Q: What does HSE06 on r2SCAN geometries give for Na-doped ZnSe (F-43m, 6.9×10²⁰ cm⁻³, 3.12% of Zn sites substituted) (neutral dopants in a periodic supercell, undoped r2SCAN lattice parameters, without SOC) (remark: not checked against measurements)?
A: The carrier group velocity at the Fermi surface divided by that of the pristine host band, corrected for the array's zone folding is 0.91, the retained spectral weight (unfolded band, Fermi surface) is 84 %, the Na contribution to the band at the Fermi level is 0.3 % and the wavefunction weight of the undoped band on the replaced atom at kF is 0.6 %.

Task: estimate the HSE06 on r2SCAN geometries result for an O atom (bonded to 1 Ga and 3 Zn; 3.35 Å from the defect) at interstitial H (charge -1; as H on metal; nearest metals Ga at 1.6 Å, Zn at 2.5 Å, Zn at 3.0 Å, Zn at 3.1 Å and Zn at 3.2 Å) in amorphous gallium zinc oxide with an atomic Ga:Zn ratio of 2:1 (remark: such values missed their lab check; a learned potential made the glass; usually not the lowest form at this charge).
Answer: ¹⁷O quadrupolar coupling constant C_Q 2.59 MHz

Q: What does ωB97X-D3(BJ) give for the exchange reaction MoH3Cl(g) + SiH4(g) → MoH4(g) + SiH3Cl(g)?
A: The r(Mo–Cl) of the reacting bond in the first reactant is 2.23 Å, the Mo–Cl Mayer bond order in the first reactant (reacting bond) is 1.09, the Hirshfeld partial charge on the Mo atom of the first reactant is 0.55 e, the reacting Si-H bond distance in reactant 2 is 1.48 Å, the second-reactant Mayer bond order for the Si–H bond that undergoes reaction is 0.96 and the Hirshfeld partial charge on the Si atom of the second reactant is 0.29 e.

Q: What does HSE06 ΔSCF on r2SCAN geometries give for an O atom (neighbours Ga at 1.90 Å (which has 4 O), Zn at 2.02 Å (4 O), In at 2.10 Å (5 O), Zn at 2.41 Å (5 O); 2.47 Å from the defect) at an O vacancy (charge 0; the missing O was bonded to 1 In, 1 Ga and 2 Zn; nearest metals Zn at 1.6 Å, Zn at 1.7 Å, In at 2.2 Å, Ga at 2.4 Å and Zn at 2.8 Å) in non-crystalline In–Ga–Zn oxide with [In]:[Ga]:[Zn] = 1:3:6 (remark: not checked against measurements; a learned potential made the glass)?
A: The XPS chemical shift ΔEb of the O 1s level relative to its mean in the defect-free film is -0.16 eV.

Q: What does r2SCAN meta-GGA give for vacancy-mediated cobalt diffusion in silver (Fm-3m) (occupying the Ag lattice site, associated with a missing Ag atom)?
A: The Q_Bader(Co), lowest-energy state is 0.31 e, the μ(Co) in the lowest-energy state is 2.01 μB, the defect-induced volume change upon relaxation, lowest-energy state is -10.0 Å³ and the nearest cobalt-silver separation in the lowest-energy state is 2.85 Å.

Task: estimate the RPBE//rev-vdW-DF2 result for Pt(CH3)(CO)2* on Pt(111) (remark: the same calculation in rev-vdW-DF2 missed its lab check; a ligand is bound by another atom than usual).
Answer: formation energy (reference phases: Pt(s), CH4(g), H2O(g), H2(g)) 4.24 eV

Task: estimate the r2SCAN meta-GGA result for an O atom (bonded to 1 In and 2 Zn at 1.92 to 2.08 Å) in amorphous indium zinc oxide with an atomic In:Zn ratio of 5:1 (quenched, defect-free, sample ID 7) (remark: such values missed their lab check; a learned potential made the glass; the sign means little, as η is near 1).
Answer: ¹⁷O quadrupolar coupling constant C_Q 4.22 MHz and EFG asymmetry parameter η 0.94

Q: What does HSE06 + one-dimensional multiphonon theory give for the Co_Ti defect in anatase titanium dioxide (I41/amd) (net magnetization 4 μB (q = -1), 3 μB (q = -2)) (remark: such values missed their lab check badly, and real capture can be far faster)?
A: The σn(T = 300 K) for direct multiphonon capture of an electron at a defect of charge -1 is 1.1e-16 cm², the σn(T = 150 K) for direct multiphonon capture of an electron at a defect of charge -1 is 7.9e-17 cm², the σn(T = 450 K) for direct multiphonon capture of an electron at a defect of charge -1 is 1.4e-16 cm², the nonradiative electron capture coefficient at 300 K, direct multiphonon emission, for a center initially in charge state -1 is 1.4e-09 cm³/s and the activation energy of the electron capture cross-section near 300 K, charge state -1 is 0.01 eV.

Task: estimate the r2SCAN meta-GGA result for interstitial boron at the (112)/[1-10] symmetric tilt boundary in WSi2 (C11b structure) (Γ = 1/0.82 atoms/nm²) (remark: not checked against measurements).
Answer: free-surface segregation energy ΔE_seg^FS in WSi2, relative to the solute on an interstitial bulk site, for the most stable site on either fracture surface (negative = segregation favored) -2.47 eV

Q: What does harmonic transition-state theory on rev-vdW-DF2 give for the reaction Ir(cyclo[CCH2CH2CHCHCH2CH2CH])(MeCp)* → Ir(MeCp)* + cyclo[CCH2CH2CHCHCH2CH2CH]* on Ir(111) precovered with 3.7 N per nm² (supercell area of 1.61 nm²) (remark: this method missed its lab check on clean surfaces' barriers; DFT didn't follow the whole path)?
A: The 300 °C reverse rate constant per site at unit coverages, log10(k/s⁻¹) is -6.4.

Task: estimate the ωB97X-D3(BJ) result for gaseous NbPhF4⁺ (doublet, cation of: tetrafluoro(phenyl)niobium).
Answer: Hirshfeld charge of the niobium atom 1.13 e, HPA charge on the phenyl ligand 0.68 e, lowest Hirshfeld (stockholder) charge at any one fluorine centre -0.22 e, Hirshfeld charge of the most positive fluorine atom -0.18 e, spin population (Hirshfeld) of the niobium atom 0.00 and Hirshfeld spin population on the phenyl ligand 1

Q: What does harmonic transition-state theory on optB88-vdW//rev-vdW-DF2 give for the reaction ScCp2Cl* → ScCp2* + Cl* on Al/Sc-terminated Al3Sc(111) precovered with 10.3 H per nm² (supercell area of 2.03 nm²) (remark: the same calculation in rev-vdW-DF2 missed its lab check on clean surfaces' barriers; may be too fast, as any rise to the separated fragments isn't counted)?
A: The log10(kf/s⁻¹) at 200 °C is 6.5, the log10(kf/s⁻¹) at 300 °C is 7.5 and the log10(kf/s⁻¹) at 400 °C is 8.3.

Q: What does TASK give for an O vacancy with 2 N in place of 2 O beside it near the interface of Al2O3 on GaN(0001) (depth 0.8 Å in a-Al2O3 from interface 1 with the Ga face (0001) of GaN) (remark: one site in one model; a metastable level in HSE06; its depth differs with its charge; the same calculation in HSE06 missed its lab check)?
A: The Et − Ev (-1/-2), GaN is 1.97 eV.

Task: estimate the RPBE//r2SCAN+rVV10 result for the reaction Br(g) → Br(surface) on bare 2×2-reconstructed Si(111) containing adatoms and rest atoms, following bromine adsorption to 15.6 × 10¹⁴ cm⁻² (1.53 nm² supercell) (remark: r2SCAN+rVV10 missed its lab check on metals; a rebuilt layer, which a real surface needn't reach).
Answer: mean ΔE_rxn from zero up to this coverage -2.20 eV

Q: What does RPBE//rev-vdW-DF2 give for H2O(ads) on Rh(111) (1.9 CH3C5H4/nm² preadsorbed) (supercell area of 1.57 nm²) (remark: the same calculation in rev-vdW-DF2 missed its lab check on clean surfaces; the clean surface's cell may differ in width; it binds differently on the clean surface)?
A: The shift in adsorption energy vs. the clean surface (positive if weaker) is -0.03 eV.

Q: What does DFT (PBEsol) give for the band of the rock of CH3 bonded to N (the higher in wavenumber of 2 such; 4 modes per cell) at the reacting site after the step Hf(NMe2)4 → Hf(NMe2)3* + NMe2* on bare (10-10) surface of AlN (0.9 nm² surface cell) (remark: not checked against measurements; the product may have lower forms)?
A: The IR intensity per cell from the dynamic dipole normal to the surface is 37 km/mol.